First-principles data

| Compound | Space group | System | Method | Result |
|---|---|---|---|---|
| Al4Cu3 | #166 | Sn-for-Al substitution (next to 6 Al and 6 Cu), 6.25% Sn-doped | r2SCAN+D3(BJ)-ATM | near-Fermi-level density of states (DOS, window half-width ≈ 0.4 eV) 0.292 states/eV per atom |
| Ga4PAsSb2 | #160 | neutral As antisite on the Ga site (next to 3 P and 1 Sb), supercell of 32 atoms | PBEsol | near-Fermi-level density of states (DOS, window half-width ≈ 0.4 eV) 0.086 states/eV per atom |
| WP2 | C2/m | - | PBEsol | near-Fermi-level density of states (DOS, window half-width ≈ 0.4 eV) 0.304 states/eV per atom |
| AuCo2Te4 | #141 | neutral H interstitial defect, supercell of 28 atoms | EV93 | near-Fermi-level density of states (DOS, window half-width ≈ 0.4 eV) 0.385 states/eV per atom |
| Au2AgI4 | #5 | - | HSE06 | near-Fermi-level density of states (DOS, window half-width ≈ 0.4 eV) 0.552 states/eV per atom |
| Al3Pd2Nb | #123 | Hf-for-Nb substitution, 1 of 4 replaced | MS-B86bl | near-Fermi-level density of states (DOS, window half-width ≈ 0.4 eV) 0.366 states/eV per atom |
| Ba2TiRuO6 | P4/mmm | neutral Ru-on-Ti antisite, 40-atom cell | HSE06 | near-Fermi-level density of states (DOS, window half-width ≈ 0.4 eV) 0.054 states/eV per atom; spin polarization ratio near the Fermi energy -98.22 %; net spin magnetisation per cell 10 μ_B; largest on-site spin moment 1.348 μ_B |
| PtRh2Ru | #119 | neutral Pt antisite on the Rh site (site 1 of 2), supercell of 32 atoms | HSE06 | near-Fermi-level density of states (DOS, window half-width ≈ 0.4 eV) 0.880 states/eV per atom |
| InY3N2 | #194 | - | TASK | near-Fermi-level density of states (DOS, window half-width ≈ 0.4 eV) 0.285 states/eV per atom |
| Ta4Ir5Zn | P4/mmm | neutral Zn vacancy, 40-atom cell | BEEF-vdW | near-Fermi-level density of states (DOS, window half-width ≈ 0.4 eV) 0.767 states/eV per atom |
| PtRu6Ta5 | #71 | - | PBEsol | near-Fermi-level density of states (DOS, window half-width ≈ 0.4 eV) 0.620 states/eV per atom |
| SnIr2Ba2Si | #99 | Ge-for-Sn substitution, 1 of 4 replaced | LDA | near-Fermi-level density of states (DOS, window half-width ≈ 0.4 eV) 0.578 states/eV per atom |
| PtScRa2O6 | #225 | neutral O self-interstitial, supercell of 40 atoms | HSE06 | near-Fermi-level density of states (DOS, window half-width ≈ 0.4 eV) 0.394 states/eV per atom |
| Pd2Ca2Sr | #127 | neutral vacant Pd site, supercell of 30 atoms | r2SCAN+D3(BJ) | near-Fermi-level density of states (DOS, window half-width ≈ 0.4 eV) 0.455 states/eV per atom |
| Au2NiMg4 | #166 | neutral Au antisite on the Ni site, supercell of 28 atoms | LDA | near-Fermi-level density of states (DOS, window half-width ≈ 0.4 eV) 0.341 states/eV per atom |
| Hf2Nb2WC5 | R3m | Ge substituting for C (next to 6 Hf), 1 in 20 | MS1 | near-Fermi-level density of states (DOS, window half-width ≈ 0.4 eV) 0.280 states/eV per atom |